First-principles data

compound	symmetry	theory	result
rhombohedral Zn$_{3}$ScAlO$_{6}$	R3m	r²SCAN	mean force-constant self-term for Zn 183 N/m; mean force-constant self-term for Sc 245 N/m; mean force-constant self-term for Al 331 N/m; mean force-constant self-term for O 222 N/m
monoclinic Co(NO$_{3}$)$_{2}$·2H$_{2}$O	P2$_{1}$/c	r2SCAN+U+rVV10	mean force-constant self-term for Co 196 N/m; mean force-constant self-term for N 935 N/m; mean force-constant self-term for H 277 N/m; mean force-constant self-term for O 442 N/m
tetragonal ordered Ba$_{0.5}$Sr$_{0.5}$CuSeF	P4mm	r²SCAN	mean force-constant self-term for Ba 105 N/m; mean force-constant self-term for Sr 94 N/m; mean force-constant self-term for Cu 31 N/m; mean force-constant self-term for Se 95 N/m; mean force-constant self-term for F 70 N/m
double perovskite Ba$_{2}$ErRuO$_{6}$	-	r²SCAN	mean force-constant self-term for Ba 90 N/m; mean force-constant self-term for Er 261 N/m; mean force-constant self-term for Ru 555 N/m; mean force-constant self-term for O 170 N/m
SnPO3F	P21/c	r2SCAN+rVV10	mean force-constant self-term for Sn 158 N/m; mean force-constant self-term for P 1025 N/m; mean force-constant self-term for O 347 N/m; mean force-constant self-term for F 226 N/m
SrMgGe2O6	C2/c	r²SCAN	mean force-constant self-term for Sr 129 N/m; mean force-constant self-term for Mg 154 N/m; mean force-constant self-term for Ge 583 N/m; mean force-constant self-term for O 257 N/m
tetragonal GdPS$_{4}$	I4$_{1}$/acd	r²SCAN	mean force-constant self-term for Gd 103 N/m; mean force-constant self-term for P 395 N/m; mean force-constant self-term for S 152 N/m
rhombohedral CaSc$_{3}$(BO$_{3}$)$_{4}$	R32	r²SCAN	mean force-constant self-term for Ca 64 N/m; mean force-constant self-term for Sc 183 N/m; mean force-constant self-term for B 556 N/m; mean force-constant self-term for O 298 N/m
tetragonal CaFe$_{2}$As$_{2}$	I4/mmm	r²SCAN	mean force-constant self-term for Ca 40 N/m; mean force-constant self-term for Fe 140 N/m; mean force-constant self-term for As 136 N/m
rhombohedral IrTe$_{6}$Cl$_{3}$	R-3c	r2SCAN+rVV10	mean force-constant self-term for Ir 266 N/m; mean force-constant self-term for Te 130 N/m; mean force-constant self-term for Cl 36 N/m
orthorhombic CsNaTiO$_{3}$	Cmcm	r²SCAN	mean force-constant self-term for Cs 58 N/m; mean force-constant self-term for Na 54 N/m; mean force-constant self-term for Ti 461 N/m; mean force-constant self-term for O 184 N/m
SrAgBiSe3	P21/m	r2SCAN+rVV10	mean force-constant self-term for Ag 54 N/m; mean force-constant self-term for Sr 56 N/m; mean force-constant self-term for Bi 83 N/m; mean force-constant self-term for Se 75 N/m
monoclinic BaSn(OH)$_{6}$	P2$_{1}$/c	r²SCAN	mean force-constant self-term for Ba 102 N/m; mean force-constant self-term for Sn 457 N/m; mean force-constant self-term for O 365 N/m; mean force-constant self-term for H 262 N/m
rock-salt GdP	-	r²SCAN	mean force-constant self-term for Gd 126 N/m; mean force-constant self-term for P 117 N/m
tetragonal ZnSnP$_{2}$	P-4m2	r²SCAN	mean force-constant self-term for Zn 110 N/m; mean force-constant self-term for Sn 187 N/m; mean force-constant self-term for P 173 N/m
orthorhombic V$_{2}$SiO$_{4}$	Pnma	r2SCAN+U	mean force-constant self-term for V 223 N/m; mean force-constant self-term for Si 712 N/m; mean force-constant self-term for O 290 N/m